First-principles data

| Formula | System | Method | Remark | Result |
|---|---|---|---|---|
| amorphous indium-gallium oxide (2:1 In:Ga) | In atom (bonded to 6 O; 3.94 Å from the defect) at an O vacancy holding one H (charge -1; as H on metal; the missing O was bonded to 4 In; nearest metals In at 2.0 Å, In at 2.2 Å, In at 2.4 Å, In at 2.6 Å and Ga at 3.4 Å) | HSE06 on r2SCAN geometries | such values missed their lab check, which had only other elements; a learned potential made the glass; it may ionize in a larger cell; metals trap two of the electrons, and in HSE06 such forms are almost never as stable as charge +1; includes a lasting rearrangement of the glass | ¹¹⁵In quadrupolar coupling constant C_Q -218 MHz |
| In₂O₃ in the amorphous state | In atom (bonded to 6 O; 2.99 Å from the defect) at interstitial H (charge +1; as a hydroxyl; nearest metals In at 2.5 Å, In at 2.6 Å, In at 2.7 Å, In at 2.8 Å and In at 3.0 Å) | LAK on r2SCAN geometries | such values missed their lab check, which had only other elements; a learned potential made the glass | ¹¹⁵In quadrupolar coupling constant C_Q -233 MHz |
| amorphous phase of In-Ga-Zn-O with 3:1:1 cation stoichiometry | In atom (bonded to 6 O at 2.08 to 2.59 Å), quenched structure 8, no defects | r2SCAN | such values missed their lab check, which had only other elements; a learned potential made the glass | ¹¹⁵In quadrupolar coupling constant C_Q 213 MHz; quadrupole asymmetry parameter η 0.45 |
| amorphous In-Zn oxide (In:Zn = 1:2) | In atom (bonded to 6 O; 2.53 Å from the defect) at interstitial H (charge +1; as a hydroxyl; nearest metals Zn at 2.3 Å, In at 2.5 Å, In at 2.6 Å, In at 2.8 Å and In at 2.9 Å) | HSE06 on r2SCAN geometries | such values missed their lab check, which had only other elements; a learned potential made the glass | ¹¹⁵In quadrupolar coupling constant C_Q -211 MHz |
| amorphous In-Ga-Zn oxide (In:Ga:Zn = 1:3:2) | In atom (bonded to 6 O; 3.65 Å from the defect) at an O vacancy (charge 0; the missing O was bonded to 3 Ga; nearest metals Ga at 1.6 Å, Ga at 2.5 Å, Zn at 2.6 Å, Ga at 2.6 Å and Ga at 3.3 Å) | LAK on r2SCAN geometries | such values missed their lab check, which had only other elements; a learned potential made the glass | ¹¹⁵In quadrupolar coupling constant C_Q -180 MHz |
| amorphous phase of In-Ga-Zn-O with 5:1:6 cation stoichiometry | In atom (bonded to 6 O; to 5 O without the defect; 2.73 Å from the defect) at interstitial H (charge +1; as a hydroxyl; nearest metals Zn at 2.4 Å, Ga at 2.5 Å, In at 2.7 Å, In at 2.7 Å and In at 3.0 Å) | LAK on r2SCAN geometries | such values missed their lab check, which had only other elements; a learned potential made the glass; includes a lasting rearrangement of the glass | ¹¹⁵In quadrupolar coupling constant C_Q -102 MHz |
| amorphous phase of In-Ga-Zn-O with 2:3:1 cation stoichiometry | In atom (bonded to 6 O; 3.80 Å from the defect) at an O vacancy holding one H (charge -1; as H on metal; the missing O was bonded to 1 In and 2 Ga; nearest metals In at 1.8 Å, Ga at 1.8 Å, Ga at 2.4 Å, Zn at 2.8 Å and In at 2.9 Å) | HSE06 on r2SCAN geometries | such values missed their lab check, which had only other elements; a learned potential made the glass; metals trap two of the electrons, and in HSE06 such forms are almost never as stable as charge +1 | ¹¹⁵In quadrupolar coupling constant C_Q -269 MHz |
| amorphous phase of In-Ga-Zn-O with 2:1:2 cation stoichiometry | In atom (with a share of the trapped electrons; neighbours O at 2.19, 2.22, 2.40 and 2.44 Å; nearest metal Zn at 2.94 Å; 1.94 Å from the defect) at an O vacancy with one H 2.2 Å away (charge -1; as H on metal; the missing O was bonded to 1 In and 3 Zn; the metals nearest to the vacant site are Zn at 1.5 Å, In at 1.9 Å, Zn at 2.4 Å, Zn at 2.5 Å and Zn at 3.7 Å) | HSE06 on r2SCAN geometries | such values missed their lab check, which had only other elements; a learned potential made the glass; metals trap two of the electrons, and in HSE06 such forms are almost never as stable as charge +1 | ¹¹⁵In quadrupolar coupling constant C_Q -270 MHz; quadrupole asymmetry parameter η 0.61 |